{"compound": "rhombohedral strontium hafnate", "space_group": "R-3c, No. 167", "method": "WC", "formation energy [eV per atom]": -3.57, "lab value": "SrHfO3 (Pnma): formation enthalpy -426.26 kcal/mol (298 K)"}